{"formula": "Al2Cu", "sg": "I4/mcm", "case": "freestanding (110) thin film (t = 1.13 nm), 11-atomic-layer slab, both surfaces Al-terminated, unrelaxed spacing of 0.77 Å to the subsurface Cu layer, T = 300 K, transport along [1-1-1]", "xc": "PBEsol on rescaled r²SCAN geometries", "remark": "not checked against measurements", "ballistic conductance per width (Fermi level shifted by -0.2 eV) [G₀/nm]": 14.1, "ballistic conductance per width (Fermi level shifted by -0.1 eV) [G₀/nm]": 13.4, "ballistic conductance per width (Fermi level shifted by +0.1 eV) [G₀/nm]": 13.6, "ballistic conductance per width (Fermi level shifted by +0.2 eV) [G₀/nm]": 13.7}
{"formula": "a-Al2O3 slab with 7.2 surface OH per nm²", "case": "bis(ethylcyclopentadienyl)ruthenium adsorbed, cell footprint 1.11 nm²", "xc": "r²SCAN+rVV10", "remark": "not checked against measurements; includes a surface proton's move; one patch of a glass that a learned potential made; the slab has a lower form", "molecular adsorption energy (negative if bound) [eV]": -1.15}
{"formula": "gas-phase DEA reaction CH4 + e⁻ → CH3 + H⁻", "xc": "CCSD(T)//ωB97X-D3(BJ)", "remark": "not checked against measurements", "thermochemical threshold energy at 0 K [eV]": 3.71}
{"formula": "diamond cubic Si", "sg": "Fd-3m", "case": "interstitial Au, charge 0, spin 1/2, about Td symmetry, nucleus: Au with 10 Si at 2.49 to 2.79 Å, part of the defect and with the most spin", "xc": "r²SCAN on HSE06 geometries", "remark": "transition-metal guests' couplings missed their lab check; this charge is never the stable one; probably depends on the cell's size", "isotropic ¹⁹⁷Au hyperfine coupling a [MHz]": 812, "axial ¹⁹⁷Au hyperfine coupling b (A∥ = a + 2b) [MHz]": 0.00}
{"formula": "CHCHCCCH on Ni/Si-terminated NiSi(111)", "xc": "rev-vdW-DF2", "shortest bond from adsorbate C to surface Si [Å]": 1.89, "shortest bond from adsorbate C to surface Ni [Å]": 2.05, "longest C-H bond length within the adsorbate [Å]": 1.10, "longest C-C bond length within the adsorbate [Å]": 1.51}
{"formula": "isolated Ne⁰–Cr⁰ atom pair", "case": "lowest state found, referenced to the free atoms", "xc": "scalar-relativistic LDA", "remark": "not checked against measurements", "interaction energy (0.125 Å apart) [eV]": 11688.5, "interaction energy (0.15 Å apart) [eV]": 8476.8, "interaction energy (0.2 Å apart) [eV]": 4833.7, "interaction energy (0.25 Å apart) [eV]": 3008.7, "interaction energy (0.3 Å apart) [eV]": 2016.0, "interaction energy (0.35 Å apart) [eV]": 1422.7}
{"formula": "isolated S⁰–Kr⁰ atom pair", "case": "lowest state found, referenced to the free atoms", "xc": "scalar-relativistic PBE0", "remark": "not checked against measurements", "interaction energy (3 Å apart) [eV]": 0.096, "interaction energy (3.25 Å apart) [eV]": 0.028}
{"formula": "α-cristobalite SiO2(101) slab with single (Q3) silanols at a coverage of 4.9 nm⁻²", "case": "O atom (in Cl2H2MoNO; bonded to Mo) of the adsorbed product of the step O-MoOCl3* + NH3 → O-MoOCl2(NH2)* + HCl (earlier: MoOCl4 binds at O-H and loses Cl as HCl), 0.61 nm⁻² coverage", "xc": "r²SCAN on r²SCAN+rVV10 geometries", "remark": "the product may have lower forms", "Bader charge of O (ground state) [e]": -0.69, "Bader charge of O (with the core hole, counting its charge) [e]": -0.46, "adsorbate's gain of Bader electrons with the core hole (which overstates the charge transfer)": 0.25}
{"formula": "NH3-assisted hydrolysis of the Si–Si bond in the silicon cluster model SiH2(SiH3)-SiH3 in aqueous solution", "case": "explicit solvation by 3 further H2O, 1 mol dm⁻³ etchant, by an associative mechanism", "xc": "ωB97M-V/SMD//B3LYP-D4", "remark": "this method missed its lab check", "Gibbs energy barrier at 25 °C (largest rise from the reactants or any minimum reached first) [kJ/mol]": 85.0, "log10 of the Eyring rate per bond in s⁻¹ (25 °C, 1 mol/L of etchant)": -2.1, "log10 of the second-order Eyring rate constant per bond in L mol⁻¹ s⁻¹ (25 °C, dilute limit)": -2.1}
{"formula": "IrI3 adsorbed on Ir(111)", "xc": "optB88-vdW//rev-vdW-DF2", "remark": "the same calculation in rev-vdW-DF2 missed its lab check on binding energies", "harmonic free energy of adsorption at 10 Pa (200 °C) [eV]": -4.48, "harmonic free energy of adsorption at 10 Pa (300 °C) [eV]": -4.18, "harmonic free energy of adsorption at 10 Pa (400 °C) [eV]": -3.88}
{"formula": "Ruddlesden-Popper Ca3Hf2O7", "case": "stress-free, space group Cmc21, the ideal Ruddlesden-Popper cell's axes a ≤ b", "xc": "r²SCAN+rVV10", "lattice constant a [Å]": 4.003, "lattice constant b [Å]": 4.003, "lattice constant c [Å]": 19.729, "volume per formula unit [Å³]": 158.04}
{"formula": "amorphous Si4O5N2", "case": "reaction Si-N + HF → Si-F + H-N of one molecule with one Si-N bond, lowest found in a search over such bonds", "xc": "PBE0-D3(BJ) on r²SCAN+rVV10 geometries", "remark": "barely checked against measurements; a learned potential made the glass; probably about 0.2 eV too low, to judge by coupled cluster on molecules; the attacked bond doesn't fully break", "transition-state energy (relative to the free gas and the empty glass) [eV]": -0.18}
{"formula": "the second transition state in the aqueous cleavage of the Si-N bond of Si(NHSiH3)2F-NHSiH3 (a cluster model of silicon nitride) by water (helped by H3PO4)", "case": "3 further explicit waters, etchant at 1 mol/L, associative path; at this point: 2 H transfers", "xc": "ωB97M-V/SMD//B3LYP-D4", "Si-N Wiberg bond order (bond to the leaving group)": 0.77, "intrinsic atomic orbital charge on the central Si [e]": 1.77, "intrinsic atomic orbital charge on the leaving N [e]": -1.17}
{"formula": "5-layer WSe2 with AbA BcB CaC AbA BcB stacking", "case": "bottom-up stacking notation, uppercase anions", "xc": "HSE06 on r²SCAN+rVV10 geometries", "remark": "not checked against measurements", "valence band maximum relative to the vacuum above (at Γ) [eV]": -5.315, "share of the valence band maximum on layer 1 from the bottom [%]": 1, "share of the valence band maximum on layer 2 from the bottom [%]": 10, "share of the valence band maximum on layer 3 from the bottom [%]": 31, "share of the valence band maximum on layer 4 from the bottom [%]": 43, "share of the valence band maximum on layer 5 from the bottom [%]": 15}
{"formula": "gas-phase reaction SiHMe(OEt)2 → SiH(OEt)2 + Me", "xc": "a collision-limit estimate on PBE0-D3(BJ)", "remark": "not checked against measurements", "log10 of an upper bound on the high-pressure rate constant in s⁻¹ (200 °C)": -23.4, "log10 of an upper bound on the high-pressure rate constant in s⁻¹ (300 °C)": -16.0, "log10 of an upper bound on the high-pressure rate constant in s⁻¹ (400 °C)": -10.9}
{"formula": "monoclinic HfO2", "sg": "P21/c", "case": "Cr-for-Hf substitution, charge 0, spin 1, about C1 symmetry, nucleus: Hf with 7 O at 2.05 to 2.26 Å, 3.28 Å from the atom with the most spin", "xc": "r²SCAN on HSE06 geometries", "remark": "hardly checked against measurements for such a metal; the isotropic part lacks core polarization", "isotropic ¹⁷⁷Hf hyperfine coupling a [MHz]": 6.89, "axial ¹⁷⁷Hf hyperfine coupling b (A∥ = a + 2b) [MHz]": 0.37}
{"formula": "interstitial H near the a-SiO2/a-InGaZnO4 interface in structure model 2", "case": "in a-SiO2 2.0 Å from interface 2, bound to 1 O at charge +1, to 1 Ga + 1 In at charge -1, Fermi energy at the a-InGaZnO4 valence-band edge, against the isolated H2 molecule", "xc": "DFT-r2SCAN", "remark": "one site in one model; its depth differs with its charge; not checked against measurements", "formation energy (charge -1) [eV]": 2.66}
{"formula": "rock salt AlN with Mg on 25% of the cation sites and Zr on 25% of the cation sites", "case": "stress-free, one quasi-random Al24Mg12Zr12N48 cell", "xc": "HSE06 on r²SCAN+rVV10 geometries", "remark": "the same calculation in r2SCAN+rVV10 missed its lab check", "energy relative to the wurtzite phase [meV per formula unit]": 53.7}
{"formula": "aqueous cleavage of the Si-O bond of Si(CH3)2-O in the ring Si(CH3)2O(SiH2O)2 (a cluster model of a low-k organosilicate) by acid hydrolysis with H3O⁺", "case": "3 additional explicit water molecules, 1 M etchant, direct pathway without adduct formation", "xc": "ωB97M-V/C-PCM//B3LYP-D4", "remark": "this method missed its lab check; probably too high, as the hydronium must stay beside the bond", "Gibbs energy of the reactant complex relative to the separated reactants (25 °C) [kJ/mol]": 42.2, "Gibbs energy of the transition state relative to the separated reactants (Si-O forms, Si-O breaks and 2 H transfers, 25 °C) [kJ/mol]": 101.0, "Gibbs energy of the product complex relative to the separated reactants (25 °C) [kJ/mol]": 47.4}
{"formula": "O2 molecule at an interstitial site in amorphous InGaZnO with an In:Ga:Zn ratio of 4:1:1", "case": "site bordering a void, geometry at charge 0: spin-triplet O2, both O atoms without metal bonds", "xc": "HISS", "remark": "a learned potential made the glass; not checked against measurements, and a related check on crystals missed; one site in one model", "effective correlation energy U [eV]": -0.16}
{"formula": "clean MgO(100) with adsorbed MoCl5", "case": "adsorbed without dissociation, 0.71/nm²", "xc": "r²SCAN+rVV10", "remark": "not checked against measurements; a bond of the surface opens", "adsorption energy (negative if bound) [eV]": -2.87}
{"formula": "reaction Ru(EtCp)(dmpd)* → Ru(EtCp)* + dmpd* on Ru(0001) precovered with 10.1 H per nm²", "case": "1.59 nm² cell, dmpd: 2,4-dimethylpentadienyl", "xc": "rev-vdW-DF2", "remark": "this method missed its lab check on clean surfaces' barriers; the search may have missed a lower arrangement of the layer; only an estimate, as no saddle converged; the clean surface's value is doubtful; further bonds break past the saddle", "energy of the transition state less that on the clean surface, both relative to the gas [eV]": 0.10}
{"formula": "bixbyite In2O3", "sg": "Ia-3", "case": "Sc on In's site, on the In site with 6 O neighbours at a mean 2.19 Å, net spin 1 μB at charge +1 and 0 μB at charge 0", "xc": "DD-r²SCAN", "remark": "from an extrapolated curve; such values missed their lab check", "relaxation energy (charge +1, from the geometry of charge 0) [eV]": 0.87, "Huang Rhys factor (charge +1, from the geometry of charge 0)": 27}
{"formula": "coincidence interface of Ru(0001) with Ta-terminated WC-type TaN(0001)", "case": "periodic interface cell with 16:13 surface cells, 13.9° between the lattices, TaN strain 2.2% × 2.2%", "xc": "DFT-PBEsol", "remark": "the same calculation in r2SCAN missed its lab check; an idealized interface", "work of adhesion [J/m²]": 5.81}
{"formula": "the gas-phase dissociation ReMe3 → ReMe2 + CH3", "xc": "ωB97M-V//ωB97X-D3(BJ)", "remark": "not checked against measurements", "bond dissociation energy at 0 K [eV]": 2.53}
{"formula": "amorphous indium gallium zinc oxide with an atomic ratio of In:Ga:Zn = 2:1:1", "case": "O atom (bonded to 2 In and 1 Ga at 1.82 to 2.08 Å), melt-quench model no. 4, without defects", "xc": "DFT-r2SCAN", "remark": "such values missed their lab check; a learned potential made the glass", "quadrupole coupling C_Q of ¹⁷O [MHz]": 3.66, "field-gradient asymmetry η": 0.87}
{"formula": "product complex of the gas-phase reaction Ru(C2H5)Cp(CO)2 + Si(NH2)4 → Ru(NHSi(NH2)3)(C2H5)(CO)2 + CpH", "case": "singlet; second reactant: a molecular model of an amino group; surface modeled: silicon nitride", "xc": "PBE0-D3(BJ)//ωB97X-D3(BJ)", "remark": "not checked against measurements", "enthalpy at 298 K relative to the separated reactants [kJ/mol]": 69.7}
{"formula": "A15 GeMo3", "xc": "PBEsol + Boltzmann transport", "remark": "the same calculation in r2SCAN missed its lab check", "electron mean free path at 295 K, as ρλ over the phonon-limited resistivity [nm]": 6.42, "current-weighted electron mean free path at 295 K [nm]": 6.65}
{"formula": "Si2Ti", "sg": "Fddd", "case": "Ag-for-Si substitution, a < b < c axis setting", "xc": "RPBE", "remark": "not checked against measurements", "formation energy relative to that of Ag's most stable site (extreme Ti-rich limit, where a native defect costs no energy) [eV]": 0.00, "formation energy relative to that of Ag's most stable site (extreme Si-rich limit, where a native defect costs no energy) [eV]": 3.14, "formation energy relative to that of Ag's most stable site (chemical potentials midway between their two extremes) [eV]": 0.62}
{"formula": "polar orthorhombic (Pca21) ZrO2 with La on 12.5% of the cation sites and compensating vacancies on 3.12% of the O sites, with the dopants filling adjacent cation planes in turn, normal to the polar phase's b axis", "case": "unstressed Zr28La4O62 supercell, single-domain, long axis labelled 1, positive 3 along the polarization relative to the fluorite parent phase", "xc": "r²SCAN+rVV10", "remark": "not checked against measurements; linear only in small strains", "piezoelectric constant e31 [C/m²]": -0.02, "piezoelectric constant e32 [C/m²]": -1.87, "piezoelectric constant e15 [C/m²]": -0.44, "piezoelectric constant e24 [C/m²]": 0.54}
{"formula": "gaseous SnCl4(PMe3)⁻", "case": "doublet, anion of: tetrachloro(trimethylphosphine)tin", "xc": "ωB97X-D3(BJ)", "Hirshfeld charge on the Sn atom [e]": 0.28, "Hirshfeld charge on each Cl atom [e]": -0.37, "Hirshfeld charge on the trimethylphosphine ligand [e]": 0.19, "Hirshfeld spin population on the Sn atom": 0.48, "lowest Hirshfeld spin population on one Cl atom": 0.12, "highest Hirshfeld spin population on one Cl atom": 0.13}
{"formula": "H-terminated Si(001)-(2×1) except at the reaction site", "case": "reaction SiH3Cl(g) → SiH3* + Cl* (dissociative adsorption) at neighbouring atoms of two dimers in one row (bare Ge and bare Ge), cell cross-section 2.36 nm² parallel to the surface", "xc": "r²SCAN+rVV10", "Si-Ge distance at the transition state (a bond that the reaction forms) [Å]": 3.01, "Cl-Ge distance at the transition state (a bond that the reaction forms) [Å]": 2.75, "Si-Cl distance at the transition state (a bond that the reaction breaks) [Å]": 2.18, "lower bound on the transition state's imaginary frequency [cm-1]": 103}